DFT results

1. hydroxylated monoclinic HfO2(001), with 7.6 bridging OH per nm², after replacing 1.9 OH per nm² by F, reaction OH(surface) + 1/2 F2(g) → F(surface) + 1/2 O2(g) + 1/2 H2(g), 1.05 nm² cell: HSE06//r2SCAN+rVV10 (remark: not checked against measurements) mean energy change of the reaction on going from zero to this coverage -0.77 eV